orthorhombic In₂SnGeP₄ (Fmm2) by mBEEF → density of states within about 0.2 eV of the Fermi level 0.094 states/eV per atom
monoclinic Mo₈Cr₂Ta (C2/m) by DFT (PBEsol) → bulk modulus 269 GPa
tetragonal BiInNiPd (P4mm) by DFT (LDA) → density of states within about 0.2 eV of the Fermi level 0.446 states/eV per atom, mean Fermi velocity 5.351 10⁵ m/s
tetragonal AlMn₃Cr₂ (P4/mmm), at p = 2.5 GPa by SCAN → density of states within about 0.2 eV of the Fermi level 0.466 states/eV per atom
orthorhombic W₃Ti (Immm) by PET-OMAD-S (machine-learned potential) → formation energy -0.07 eV/atom
tetragonal Cu₂MgSiS₄ (I4̄2m) by DFT (r2SCAN) → elastic constant C13 65.22 GPa, elastic constant C33 98.92 GPa, elastic constant C44 43.30 GPa, Poisson's ratio (Hill average) 0.326, longitudinal speed of sound in a polycrystal 5.987 km/s, transverse speed of sound in a polycrystal 3.040 km/s
trigonal Co₇Cu₅ (P3m1) by MN15-L → net magnetic moment 1.05 μB/atom
tetragonal Co₂Nb₂SiGe (P4̄m2), uniaxial [001] strain of -2.4% by DFT (r2SCAN) → volume 14.7 Å³/atom
HfVS3Te (P3m1), +1.5% biaxial strain in the (0001) plane by hybrid DFT (HSE06) (remark: doubtful: the k-mesh, or the interpolation on it, may be too coarse) → largest spin moment on one atom 1.748 μB
monoclinic C₄H₄I₂ZnN₂ (C2/c), using the C₄H₄I₂HgN₂ cell parameters by DFT (LDA) → hole mass (harmonic mean over directions) 0.738 m_e
trigonal Al₃CuNi₂ (P3m1), using the Ni₂AgAl₃ cell parameters by r²SCAN+rVV10 → density of states within about 0.2 eV of the Fermi level 0.455 states/eV per atom
hexagonal ScCsTe₂ (P6₃/mmc) by mTASK → hole mass (harmonic mean over directions) 0.411 m_e
MoCo2 (I41/amd) by SOGGA (remark: doubtful: it includes the strain energy of another functional's geometry) → formation energy 0.02 eV/atom
monoclinic Cu₄Ag₃Co (P2/m) by SevenNet-0 (machine-learned potential) (remark: without LO-TO splitting) → highest zone-center phonon frequency 226 cm-1
cubic SnPd₇ (Fm3̄m) by MACE-MPA-0 (machine-learned potential) → formation energy -0.25 eV/atom
tetragonal CdMg₄S₄Te (I4/m) by sX-LDA → theoretical band gap 1.55 eV